[PBEsol] TaNbN(11-20) slab (P3m1, #156), 6.2 Å thick layer: electron work function = 3.68 eV
[LDA] SnCuO2 (P4mm, #99), isolated sheet, 4 layers thick (remark: doubtful): electron work function = 5.25 eV
[PBE] VSe (P63/mmc), (11-20) surface, 7.3 Å film (remark: not the ground state; doubtful): electron work function = 4.42 eV
[LDA] CuIn2(010) slab (C2/m, #12), 7.1 Å thick layer: electron work function = 4.37 eV
[PBE+D3(BJ)] SnGeBi4Te8 (Cm, #8), isolated sheet, 2 layers thick (remark: doubtful): electron work function = 5.11 eV
[LDA] SrZn2Si2(010) slab (Imm2, #44), 6.6 Å thick layer: electron work function = 4.00 eV
[LDA] InGaAsSb (R3m), (11-20) surface, 6.4 Å film: electron work function = 4.98 eV
[PBEsol] ZrTiSi4(110) slab (C2/m, #12), 10.5 Å thick layer: electron work function = 3.25 eV
[r2SCAN+rVV10] 3R-NbS2 (R3m), sheet, 2 layers: electron work function = 6.27 eV
[PBE] Mn3Sn (P63/mmc), (0001) surface, 8.5 Å film: electron work function = 4.40 eV
[rev-vdW-DF2] yttrium monochloride (YCl) (R-3m, #166), isolated sheet, 1 ML: electron work function = 4.98 eV
[LDA] NbPdSi(001) slab (Pnma, #62), 15.0 Å thick layer: electron work function = 4.49 eV